Within r2SCAN meta-GGA, Li2Ga (space group No. 191) (elements: metals) is found to have a lowest antisite pair formation energy of 0.50 eV.

Within r2SCAN meta-GGA, Zr5Al2C3 (space group No. 166) is found to have a lowest antisite pair formation energy of 3.21 eV.

Cr2TiO5 (space group P-1) (elements: metals) was studied in r2SCAN+U, where its lowest antisite pair formation energy equals 0.59 eV.

Within r2SCAN meta-GGA, SrAl2C2 (space group I4/mmm) (elements: metals) is found to have a lowest antisite pair formation energy of 4.75 eV.

Rb2PtP2 (space group No. 63) (elements: metals) was studied in r2SCAN+rVV10 (remark: another defect is cheaper), where its lowest antisite pair formation energy equals 2.44 eV.

Within r2SCAN meta-GGA, VSb2 (space group No. 140) (elements: metals) (remark: another defect is cheaper) is found to have a lowest antisite pair formation energy of 2.57 eV.

ThTeSe (space group No. 62) (elements: metals) was studied in r2SCAN+rVV10, where its lowest antisite pair formation energy equals 7.78 eV.

Within r2SCAN+rVV10, CuSn2Sb3 (space group Cc) is found to have a lowest antisite pair formation energy of 0.51 eV.

ThOs2P2 (space group No. 129) was studied in r2SCAN meta-GGA (remark: another defect is cheaper), where its lowest antisite pair formation energy equals 5.84 eV.

NaSrP (space group P-62m) (elements: metals) was studied in r2SCAN meta-GGA, where its lowest antisite pair formation energy equals 0.87 eV.

Within r2SCAN meta-GGA, CoScTe (space group F-43m) (elements: metals) is found to have a lowest antisite pair formation energy of 5.84 eV.

Within r2SCAN meta-GGA, InRe3N6 (space group No. 144) is found to have a lowest antisite pair formation energy of 6.69 eV.

OsSi2P4 (space group Pc) (elements: metals) was studied in r2SCAN meta-GGA, where its lowest antisite pair formation energy equals 4.00 eV.

Zr2Al4C5 (space group No. 166) was studied in r2SCAN meta-GGA, where its lowest antisite pair formation energy equals 3.06 eV.

Within r2SCAN meta-GGA, Ag3VO4 (space group No. 15) (elements: metals) is found to have a lowest antisite pair formation energy of 3.07 eV.

CsMgSb (space group No. 129) (elements: metals) was studied in r2SCAN meta-GGA, where its lowest antisite pair formation energy equals 4.11 eV.

Within r2SCAN meta-GGA, RbErS2 (space group No. 166) (elements: metals) is found to have a lowest antisite pair formation energy of 4.17 eV.

full-Heusler Co2HfSn (elements: metals) was studied in r2SCAN meta-GGA, where its lowest antisite pair formation energy equals 2.53 eV.

RbBiS2 (space group No. 166) (elements: metals) was studied in r2SCAN+rVV10, where its lowest antisite pair formation energy equals 1.58 eV.

YAlAs2 (space group No. 156) (elements: metals) was studied in r2SCAN meta-GGA, where its lowest antisite pair formation energy equals 0.64 eV.

Within r2SCAN+U, NaFeTiO4 (space group No. 26) (elements: metals) is found to have a lowest antisite pair formation energy of -0.06 eV.

Within r2SCAN meta-GGA, B33 HfNi (space group Cmcm) (elements: metals) is found to have a lowest antisite pair formation energy of 3.23 eV.

FrMgSb (space group P4/nmm) (elements: metals) was studied in r2SCAN meta-GGA, where its lowest antisite pair formation energy equals 4.46 eV.

KCuZrTeSe2 (space group No. 62) was studied in r2SCAN meta-GGA (remark: another defect is cheaper), where its lowest antisite pair formation energy equals 1.83 eV.

Within r2SCAN meta-GGA, Co2Si (space group No. 62) is found to have a lowest antisite pair formation energy of 1.34 eV.

Within r2SCAN+rVV10, RbThSnP3 (space group No. 63) (elements: metals) is found to have a lowest antisite pair formation energy of 2.85 eV.

Within r2SCAN meta-GGA, Ni31Si12 (space group P321) (remark: another defect is cheaper) is found to have a lowest antisite pair formation energy of 1.50 eV.

Within r2SCAN meta-GGA, Cs2Zn2ZrSe4S (space group No. 12) (elements: metals) is found to have a lowest antisite pair formation energy of 0.90 eV.

RbNbTe2 (space group No. 194) (elements: metals) was studied in r2SCAN+rVV10, where its lowest antisite pair formation energy equals 3.86 eV.

Within r2SCAN meta-GGA, B2 FeCo (elements: metals) is found to have a lowest antisite pair formation energy of 0.73 eV.

Within r2SCAN meta-GGA, Ca2NiCoN2 (space group No. 136) is found to have a lowest antisite pair formation energy of -0.09 eV.

Within r2SCAN meta-GGA, PdSnS (space group No. 29) (elements: metals) is found to have a lowest antisite pair formation energy of 3.01 eV.